Computed values

compound  space group  theory  calculated VBM–CBM gap [eV]
KSeO2F (potassium fluoroselenite)  P21/m, No. 11  HSE06  5.2